Computed values

formula & symmetry & system & method & result \\
\hline
NiAg2In & I4/mmm & - & MACE-MPA-0 (machine-learned potential) & frequency of the lowest Γ-point optical mode (negative values denote imaginary frequencies) 81.81 1/cm \\
InGa$_{2}$B$_{2}$As$_{5}$ & R3m, #160 & external pressure of 1.5 GPa & PBEsol & frequency of the lowest Γ-point optical mode (negative values denote imaginary frequencies) 30.34 1/cm \\
CaRhO$_{6}$Cl & P312, #149 & - & PBEsol & frequency of the lowest Γ-point optical mode (negative values denote imaginary frequencies) 182.5 1/cm \\
PdIrGe & P6$_{3}$mc, #186 & - & PET-OMat-S (machine-learned potential) & frequency of the lowest Γ-point optical mode (negative values denote imaginary frequencies) 85.44 1/cm \\
Na$_{2}$CuAs & Cmcm, #63 & +2% strain applied along the [001] axis & HSE06 & frequency of the lowest Γ-point optical mode (negative values denote imaginary frequencies) 88.64 1/cm \\
LiCdAlS3 & Cm & - & HSE06 & frequency of the lowest Γ-point optical mode (negative values denote imaginary frequencies) 75.83 1/cm \\
calcia & - & biaxially strained by +2% in the (110) plane & PET-OMat-S+D3(BJ) (machine-learned potential) & frequency of the lowest Γ-point optical mode (negative values denote imaginary frequencies) 230.0 1/cm \\
Lu$_{2}$Al$_{2}$GaN$_{5}$ & R-3m, #166 & - & r²SCAN & frequency of the lowest Γ-point optical mode (negative values denote imaginary frequencies) 60.91 1/cm; average high-frequency dielectric constant 7.062; polarization-averaged long-wavelength refractive index 2.657; birefringence n$_{∥}$ − n$_{⊥}$ relative to the optic axis -0.054 \\
Ag$_{3}$LiS$_{2}$ & R-3m, #166 & - & PBEsol & frequency of the lowest Γ-point optical mode (negative values denote imaginary frequencies) -89.57 1/cm; average high-frequency dielectric constant 5.766; polarization-averaged long-wavelength refractive index 2.401; birefringence n$_{∥}$ − n$_{⊥}$ relative to the optic axis -0.291 \\
YTaSb & P4/nmm, #129 & - & PET-MAD-S 1.6 (machine-learned potential) & frequency of the lowest Γ-point optical mode (negative values denote imaginary frequencies) 79.46 1/cm \\
Ti3InN & Pm-3m & +3% uniaxial strain along [001] & r²SCAN & frequency of the lowest Γ-point optical mode (negative values denote imaginary frequencies) 163.8 1/cm \\
ZrRh$_{2}$Li & P4/mmm, #123 & sheared by +3.6% between the [110] and [001] axes & MACE-MPA-0 (machine-learned potential) & frequency of the lowest Γ-point optical mode (negative values denote imaginary frequencies) 108.7 1/cm \\
LaSc$_{2}$Al$_{3}$ & P4/mmm, #123 & - & PET-OMat-S (machine-learned potential) & frequency of the lowest Γ-point optical mode (negative values denote imaginary frequencies) 95.62 1/cm \\
TaNbCu3Al3 & P4mm, No. 99 & biaxially strained by +3% in the (001) plane & r²SCAN & frequency of the lowest Γ-point optical mode (negative values denote imaginary frequencies) 111.5 1/cm \\
MoP & P-6m2 & -3% biaxial strain in the (11-20) plane & PBEsol & frequency of the lowest Γ-point optical mode (negative values denote imaginary frequencies) 432.7 1/cm \\
In$_{2}$AlSb$_{3}$ & P3m1, #156 & - & r²SCAN & frequency of the lowest Γ-point optical mode (negative values denote imaginary frequencies) 32.86 1/cm; mean κ$_{lat}$ (T = 300 K) 13.77 W/(m K); κ$_{ph}$(300 K) perpendicular to the c axis 14.93 W/(m K); lattice thermal conductivity in the c direction at 300 K 11.44 W/(m K); orientation-averaged phonon thermal conductivity at 300 K for isotopically pure material 13.89 W/(m K) \\
ZrTe & P-6m2 & +1.5% uniaxial strain along [11-20], other dimensions held & PBEsol & frequency of the lowest Γ-point optical mode (negative values denote imaginary frequencies) 203.9 1/cm \\
Hf$_{2}$ZrIn$_{3}$ & Cmmm, #65 & - & HSE06 & frequency of the lowest Γ-point optical mode (negative values denote imaginary frequencies) 107.8 1/cm \\
BaCuAs$_{2}$ & Cmcm, #63 & - & PBEsol & frequency of the lowest Γ-point optical mode (negative values denote imaginary frequencies) 73.19 1/cm \\
SnGe5Se5Te & P3m1 & at 1.5 GPa & LDA & frequency of the lowest Γ-point optical mode (negative values denote imaginary frequencies) 40.75 1/cm \\
B3 magnesium telluride & - & biaxially strained by +1.6% in the (001) plane & PBEsol & frequency of the lowest Γ-point optical mode (negative values denote imaginary frequencies) 231.1 1/cm; average high-frequency dielectric constant 5.592; mean κ$_{lat}$ (T = 300 K) 11.58 W/(m K); κ$_{ph}$(300 K) perpendicular to the c axis 11.53 W/(m K); lattice thermal conductivity in the c direction at 300 K 11.70 W/(m K); orientation-averaged phonon thermal conductivity at 300 K for isotopically pure material 11.96 W/(m K) \\
InYScAl & F-43m, #216 & - & LDA & frequency of the lowest Γ-point optical mode (negative values denote imaginary frequencies) 157.3 1/cm \\
1T-SnSe2 & P-3m1 & +4.5% uniaxial strain along [11-20] & LDA & frequency of the lowest Γ-point optical mode (negative values denote imaginary frequencies) 129.0 1/cm \\
ZrTaMoSi$_{6}$ & P2, #3 & - & PET-OMAD-S (machine-learned potential) & frequency of the lowest Γ-point optical mode (negative values denote imaginary frequencies) 125.9 1/cm \\
HfZrNbTe$_{6}$ & P3m1, #156 & biaxially strained by -0.8% in the (0001) plane & r²SCAN+rVV10 & frequency of the lowest Γ-point optical mode (negative values denote imaginary frequencies) 19.87 1/cm \\
TlK$_{2}$InCl$_{4}$ & P2/m, #10 & - & HSE06 & frequency of the lowest Γ-point optical mode (negative values denote imaginary frequencies) 26.59 1/cm \\
MgAg$_{2}$GeSe$_{4}$ & I-4, #82 & -0.8% strain applied along the [100] axis & HSE06 & frequency of the lowest Γ-point optical mode (negative values denote imaginary frequencies) 27.09 1/cm \\
PtNi2Co3 & P4/mmm & - & r²SCAN & frequency of the lowest Γ-point optical mode (negative values denote imaginary frequencies) 81.67 1/cm \\
VPd & Pmma & -0.75% uniaxial strain along [100] & optPBE-vdW & frequency of the lowest Γ-point optical mode (negative values denote imaginary frequencies) 60.23 1/cm \\
YIn2ScN4 & Pm & - & PET-OMAD-S (machine-learned potential) & frequency of the lowest Γ-point optical mode (negative values denote imaginary frequencies) 85.18 1/cm \\
Mg$_{5}$CdPt$_{4}$Au$_{2}$ & I4/mmm, #139 & external pressure of 15 GPa & HSE06 & frequency of the lowest Γ-point optical mode (negative values denote imaginary frequencies) 75.72 1/cm \\
RuAl2 & I4/mmm & +1.5% uniaxial strain along [001] & PET-OMAD-S (machine-learned potential) & frequency of the lowest Γ-point optical mode (negative values denote imaginary frequencies) 228.8 1/cm \\